First-principles data

With HISS, we obtain for the point defect Ru_Si in 4H-silicon carbide (P6_3mc) (on the hexagonal site of Si, net spin 1 μB at charge +1 and 0 μB at charge 0) (remark: such values missed their lab check) a spectral width of the emission at T = 0 K (e⁻ capture, initial q = +1) of 0.36 eV and an emission FWHM at 0 K for hole capture in charge state 0 of 0.36 eV.
With r²SCAN, we obtain for wurtzite ZnO doped with Y (4.17% of cation sites), charge-compensated by cation vacancies (2.08% of cation sites) (stress-free, one quasi-random Zn45Y2O48 cell, lowest unconstrained path found for polarization reversal in 48 formula units) (remark: not checked against measurements) a polarization switching barrier of 51.1 meV per formula unit.
With LC-ωPBE-D3(BJ)/SMD//B3LYP-D4, we obtain for the wet-etch step in which HF, with H3O⁺ present, breaks the Si-Si bond of SiH2-Si on an edge of a ten-atom silicon cluster terminated by H (cluster model of the (100) Si face), in aqueous solution (3 further explicit waters, etchant at 1 mol/L, its parts already together, direct path with no adduct) (remark: this method missed its lab check; the change with temperature is unreliable) a log10 of the pseudo-first-order Eyring rate constant per bond in s⁻¹ at 80 °C and 1 mol/L preassociated etchant of -10.1.
With DD-r²SCAN, we obtain for interstitial H next to interstitial O in monoclinic HfO2 (P21/c) (net spin 1 μB at charge 0 and 0 μB at charge -1) (remark: one charge is never the lowest (negative U); such values missed their lab check) an Eem for electron capture at q = 0 (vertical, if radiative) of 2.70 eV and a vertical absorption energy for exciting an electron from the defect at charge -1 to the conduction band of 6.02 eV.
With r²SCAN+rVV10, we obtain for a gain peak (mostly the N-H stretch of weakly hydrogen-bonded NH bonded to two Si) in the infrared difference spectrum (after less before, reacting groups only, field normal to the surface, 20 cm-1 line width) of the step N-H* + MoCl5 → N-MoCl4* + HCl on β-Si3N4(0001) surface terminated with 6.0 NH2 and 6.0 NH per nm² (1.5 nm² cell) (remark: not checked against measurements; other bonds also changed, which the equation doesn't show; the product may have lower forms) an IR intensity gained per cell (single-line equivalent at equal height) of 37 km/mol.
Calculations on the point defect In_Pb in rock-salt lead selenide with HSE06 (remark: this method missed its lab check) yield a highest stable defect charge state of 1 e and a lowest stable charge state q of -1 e.
Calculations on a Zn atom (bonded to 4 O at 1.97 to 2.08 Å) in amorphous 4:1:1 indium-gallium-zinc oxide (defect-free, quenched sample 5) with HSE06 on r²SCAN geometries (remark: such values missed their lab check; a learned potential made the glass) yield a C_Q(⁶⁷Zn) of -14.1 MHz.
With r²SCAN, we obtain for the point defect N_i in boron nitride (BN) (F-43m) (charge 0, D2 but nearly D2d symmetry, local vibrational mode: the 2nd highest of 2) (remark: may lie within the host's longitudinal optical band) a mode kinetic energy fraction on the defect N of 0.44, a kinetic energy fraction of the mode localized on the larger contributor of the 2 B neighbors at 1.43 Å from the defect N of 0.23, a kinetic energy fraction of the mode localized on the smaller contributor of the 2 B neighbors at 1.43 Å from the defect N of 0.23 and a tilt of the defect N atom's oscillation direction away from ⟨110⟩ of 5 deg.
With r²SCAN+rVV10, we obtain for a shorted Hf0.5Zr0.5O2-based FeCAP (Pca21 phase, (111) orientation) with Ir(111) electrodes (10 cation planes thick, ordered alloy, fcc Ir strained to fit the film, abrupt single-domain model, polarization counted from cubic fluorite, at the interface that the polarization points away from) (remark: not checked against measurements) a film–electrode spacing, measured from the outermost cations to the first electrode plane of 2.95 Å, an interface-plane rumpling on the electrode side of 0.16 Å, a net charge of the nearer electrode half by Bader partitioning, normalised to interface area of 0.71 e/nm², an average Bader charge of the film's outermost O atoms of -1.22 e and a furthest extent of the film's oxygen beyond its last cation layer towards the electrode of 1.01 Å.
With LAK on r²SCAN geometries, we obtain for an O atom (bonded to 3 In and 1 Zn; 3.64 Å from the defect) at an O vacancy with one H 2.1 Å away (charge -1; as H on metal; the missing O was bonded to 1 In and 3 Zn; the metals nearest to the vacant site are Zn at 1.6 Å, Zn at 1.9 Å, In at 2.0 Å, Zn at 2.7 Å and Zn at 3.3 Å) in amorphous 3:1:1 indium-gallium-zinc oxide (remark: such values missed their lab check; a learned potential made the glass; it may ionize in a larger cell; metals trap two of the electrons, and in HSE06 such forms are almost never as stable as charge +1) a NQCC C_Q for ¹⁷O of 2.16 MHz.
With PBEsol on HSE06 geometries, we obtain for C_O-W_Hf in ordered Hf0.5Zr0.5O2 (Pc) (polar orthorhombic phase, Hf and Zr in alternate (001) planes, charge +1, spin 1/2, on the O site with 2 Hf and 1 Zr at a mean 2.11 Å, about C1 symmetry, nucleus: C with 1 W at 1.85 Å, 1 Hf at 2.36 Å and 1 Zr at 2.36 Å, part of the defect and with the most spin) (remark: this charge is never the stable one) an isotropic HFCC for ¹³C of 28.6 MHz, a dipolar part of the ¹³C hyperfine interaction, (A∥ − A_iso)/2 of 39.9 MHz and a site spin magnetisation (Voronoi-cell integration) of 0.478 electrons.
Calculations on the gas-phase addition MoO2(acac)2 + NH3 → Mo(NH2O)(acac)2(OH) (acac: acetylacetonate) with transition-state theory with Eckart tunneling on ωB97M-V//ωB97X-D3(BJ) (remark: not checked against measurements; needs a change of spin, so may be far slower; may be far slower at low pressure; a path in another spin may be far faster) yield a log10 of the per-collision reaction efficiency for the triplet channel at 100 °C in the high-pressure limit of -43.2, a log10 of the per-collision reaction efficiency for the triplet channel at 200 °C in the high-pressure limit of -35.0, a log10 of the per-collision reaction efficiency for the triplet channel at 300 °C in the high-pressure limit of -29.6 and a log10 of the per-collision reaction efficiency for the triplet channel at 400 °C in the high-pressure limit of -25.8.
With r²SCAN+rVV10, we obtain for pristine Cu2O(111) after adsorption of 4.8 HBr/nm² (1.24 nm² cell) (remark: a rebuilt layer, which a real surface needn't reach; from a provisional projection) a mean ICOHP of the intact O–Cu back bonds before modification, for surface O bonded to 1 H of the added atoms of -3.27 eV and a back-bond strength as mean ICOHP after modification, intact O–Cu bonds of surface O bonded to 1 added H of -2.61 eV.
Calculations on a surface N atom (bonded to 2 H and 3 Ti; donating an H bond to Cl; 0.2 Å above the adsorbate-free surface's top heavy atom) beside reacted HCl (split into Cl (with no bond to the surface) and H (on N)) on TiN(111), with a full layer of NH in the places of the next N (coverage 1.08 per nm²) with RPBE ΔSCF on r²SCAN+rVV10 geometries (remark: its lab check passed, but had no case like this; an idealized termination; other products may be lower) yield an EB(N 1s) (EF = 0, calibrated to one experimental line) of 397.61 eV and a N 1s binding energy shift relative to the substrate peak of 0.40 eV.
With rev-vdW-DF2, we obtain for the band of the O-H stretch of weakly hydrogen-bonded OH bonded to Hf (one mode per cell) at the reacting site before the step O-Hf(C5H5)(OH)2* + H2O → O-Hf(OH)3* + CpH (earlier: HfCp(NMe2)3 binds at O-H and loses NMe2 as HNMe2, then H2O replaces the grafted group's NMe2 with OH, releasing HNMe2 (twice)) on α-cristobalite SiO2(101) surface with 4.9 single silanol groups per nm² (1.6 nm² cell) (remark: not checked against measurements) an IR intensity per cell with the field normal to the surface of 30 km/mol.
With PBEsol on rescaled r²SCAN geometries, we obtain for a free-standing 4.03 nm thick (110) film of OsAl (Pm-3m) (19 atomic layers, 300 K, current along [1-10]) (remark: not checked against measurements) a ballistic conductance per unit width at E − EF = -0.2 eV of 51.6 G₀/nm, a ballistic conductance per unit width at E − EF = -0.1 eV of 49.4 G₀/nm, a ballistic conductance per unit width at E − EF = +0.1 eV of 46.4 G₀/nm and a ballistic conductance per unit width at E − EF = +0.2 eV of 44.8 G₀/nm.
With r²SCAN, we obtain for GB diffusion of Ca in the Σ5 (210)[001] symmetric tilt GB of fcc Rh (remark: this method missed its lab check) a Q = E_f + Em along [001] (E_f = 0 if no defect must form) of 2.80 eV and a Q = E_f + Em along [1-20] (E_f = 0 if no defect must form) of 3.22 eV.
Calculations on Si on Ge's site next to interstitial F in diamond-cubic Ge (Fd-3m) (at the measured lattice, charge +1, C1 symmetry, local vibrational mode: the 2nd highest of 4, an asymmetric Ge-Si-Ge stretch) with r²SCAN yield a mode kinetic energy fraction on the defect Si of 0.80, a kinetic energy fraction of the mode localized on the larger contributor of the 2 Ge neighbors at 2.37 Å from the defect Si of 0.12, a kinetic energy fraction of the mode localized on the smaller contributor of the 2 Ge neighbors at 2.37 Å from the defect Si of 0.05 and a tilt of the defect Si atom's oscillation direction away from ⟨111⟩ of 19 deg.
Calculations on the reaction O-H* + Ni(acac)2 → O-Ni(acac)* + Hacac (first ligand exchange) on hydroxylated alpha-Al2O3 (0001) surface with 15.3 bridging OH groups per square nanometre (1.37 nm² cell) with r²SCAN+rVV10 yield a Ni–O distance for the bond formed in the reaction, in the product of 1.95 Å.
With HSE06, we obtain for Si on As's site next to a vacancy of Ga in zinc-blende GaAs (F-43m) (net spin 0 μB at charge 0 and 1 μB at charge -1) (remark: it has rearranged away from the named sites; the same atoms are lower as another defect; one charge is never the lowest (negative U); one vibration describes it poorly; from an extrapolated curve; such barriers missed their lab check, and real ones can be far lower) a Marcus barrier for electron capture in charge state 0 of 0.00 eV and a Marcus barrier for valence-band hole capture by the -1 charge state of 0.00 eV.
Calculations on a Ru atom (in C7H9Ru; bonded to 5 C, and to 4 Ir of the surface) of the adsorbed product of the step Ru(EtCp)2 → Ru(EtCp)* + EtCp* on bare Ir(111) (coverage 0.98 per nm²) with r²SCAN on r²SCAN+rVV10 geometries (remark: the product may have lower forms) yield a ground-state partial charge on Ru from Bader analysis of 0.43 e, a Bader charge on core-ionised Ru, counting the hole's positive charge of 0.10 e and an adsorbate's uptake of Bader electrons in response to core ionisation (overstates the charge transfer) of 1.17.
With r²SCAN+rVV10//rev-vdW-DF2, we obtain for the fragmentation of surface-bound SiClOCH3 into CH3O and SiCl adsorbates on ZrSi2(021) (Si as the terminating layer, unit cell edges c < a < b) (remark: not checked against measurements) a reaction energy with each species adsorbed separately of -0.75 eV.
Calculations on the point defect Ag_i in fluorite calcium fluoride with DD-RSH-CAM (remark: a lower state may be missing; less sure for a partly filled d or f shell; the carriers may be the host's own; a charge may not be stable; the host's gap may be too wide; this method missed its lab check) yield an ε(2+/1+) − Ev of 4.19 eV and an Ec − ε(2+/1+) of 9.15 eV.
With r²SCAN, we obtain for a Ga atom (with a share of the trapped electrons; neighbours O at 1.90 and 1.95 Å; H at 1.68 Å; nearest metal Ga at 2.47 Å; 1.2 Å from the defect) at an O vacancy with one H 2.4 Å away (charge -1; as H on metal; the missing O was bonded to 4 Ga; the metals nearest to the vacant site are Ga at 1.2 Å, Ga at 1.5 Å, Ga at 3.2 Å, Ga at 3.4 Å and Ga at 3.4 Å) in amorphous Ga2O3 (remark: not checked against measurements; a learned potential made the glass; metals trap two of the electrons; without the cell's charged background, about 0.2 eV higher per unit of positive charge; with the core hole its sign may differ) a ΔEB(Ga 1s, initial state) with respect to the pristine-film Ga average of 0.54 eV and an initial-state Ga 1s core-level binding energy shift relative to the same atom in the defect-free structure of 0.63 eV.